Computed values

- La2PdCu3 (Pmma), (211) surface: DFT-r2SCAN surface energy σ 0.97 J m⁻²
- AlIn₄AgSe₈(010) (P2, #3): r2SCAN+rVV10 (remark: may be polar) surface energy σ 0.43 J m⁻²
- Mg₆SiO₈(210) (Fm3̄m, #225): DFT-r2SCAN surface energy σ 1.70 J m⁻²
- SnIn₂Te(102) (I4̄2d, #122): r2SCAN+rVV10 surface energy σ 0.52 J m⁻²
- SnGe7 (P-43m), (310) surface: r2SCAN+rVV10 surface energy σ 1.19 J m⁻²
- Al₂Fe₃Y(010) (Cmmm, #65): DFT-r2SCAN surface energy σ 1.87 J m⁻²
- ZnPt₆Sb(111) (Fm3̄m, #225): DFT-r2SCAN surface energy σ 1.36 J m⁻²
- 1T-manganese diselenide(0001) (P3̄m1, #164): DFT-r2SCAN surface energy σ 0.05 J m⁻²
- SiC₆As₂H₁₈Cl₄(001) (P2₁/c, #14): r2SCAN+rVV10 surface energy σ 0.12 J m⁻²
- MoZnN₂(0001) (P6₃mc, #186): DFT-r2SCAN surface energy σ 2.19 J m⁻²
- TiZn₁₂Ge₅O₂₄(011̄) (P1, #1): DFT-r2SCAN surface energy σ 1.09 J m⁻²
- Ni₄CaB(112̄0) (P6/mmm, #191), no spin: DFT-PBEsol surface energy σ 2.07 J m⁻²
- AlRuY(100) (Pnma, #62): r2SCAN+rVV10 surface energy σ 1.70 J m⁻²
- Ni₃S₈(011̄2) (R3̄, #148): r2SCAN+rVV10 surface energy σ 0.77 J m⁻²
- GaPtY(210) (Pnma, #62): DFT-r2SCAN surface energy σ 1.29 J m⁻²
- Bi₂ZnSr(101) (I4/mmm, #139): DFT-PBEsol surface energy σ 0.50 J m⁻²